We ran DFT (PBEsol) on YScAlN3 (P3m1) and found that its C33 is 428.9 GPa, its C44 is 124.6 GPa, its Poisson's ratio ν$_{H}$ in the Hill approximation is 0.249, its isotropic aggregate V$_{P}$ is 8.560 km s⁻¹, its shear sound speed (polycrystalline) is 4.950 km s⁻¹ and its Debye characteristic temperature from elastic data is 730.4 K.
When GaScO$_{3}$ (R32, #155) is calculated with DFT (PBE), the C33 is 274.2 GPa, the C44 is 68.92 GPa, the Poisson's ratio ν$_{H}$ in the Hill approximation is 0.315, the isotropic aggregate V$_{P}$ is 7.651 km s⁻¹, the shear sound speed (polycrystalline) is 3.973 km s⁻¹ and the Debye characteristic temperature from elastic data is 595.3 K.
When Ge$_{3}$Si (P$\bar{4}$m2, #115) is calculated with DFT (PBE), the C33 is 117.0 GPa, the C44 is 61.76 GPa, the Poisson's ratio ν$_{H}$ in the Hill approximation is 0.194, the empirical Vickers hardness estimate is 7.681 GPa, the isotropic aggregate V$_{P}$ is 5.476 km s⁻¹ and the shear sound speed (polycrystalline) is 3.373 km s⁻¹.
When SnTiBa$_{2}$O$_{6}$ (P4/mmm, #123) is calculated with DFT (PBE), the C33 is 267.7 GPa, the C44 is 101.0 GPa, the Poisson's ratio ν$_{H}$ in the Hill approximation is 0.234, the isotropic aggregate V$_{P}$ is 6.523 km s⁻¹, the shear sound speed (polycrystalline) is 3.844 km s⁻¹ and the Debye characteristic temperature from elastic data is 528.7 K.
We ran r²SCAN+rVV10 on Cd$_{2}$AsI (P3m1, #156) and found that its C33 is 38.57 GPa, its C44 is 3.20 GPa and its Poisson's ratio ν$_{H}$ in the Hill approximation is 0.368.
In the lab, GaAs (F-43m) shows a Poisson's ratio of 0.24, a Knoop hardness of 750 kgf/mm², or 7.35 GPa (300 K), a longitudinal speed of sound of 5.24 km/s and a transverse speed of sound of 3.35 km/s (300 K). When wurtzite GaAs (P63mc) is calculated with DFT (PBE), the C33 is 138.2 GPa, the C44 is 32.44 GPa, the Poisson's ratio ν$_{H}$ in the Hill approximation is 0.229, the empirical Vickers hardness estimate is 6.029 GPa, the isotropic aggregate V$_{P}$ is 4.742 km s⁻¹ and the shear sound speed (polycrystalline) is 2.811 km s⁻¹.
We ran DFT (PBEsol) on paraelectric NbLiO$_{3}$ (R$\bar{3}$c, #167) and found that its C33 is 267.9 GPa and its C44 is 101.3 GPa.
We ran DFT (PBEsol) on CdMgTe$_{2}$ (I$\bar{4}$2d, #122) and found that its C33 is 49.55 GPa and its C44 is 17.62 GPa.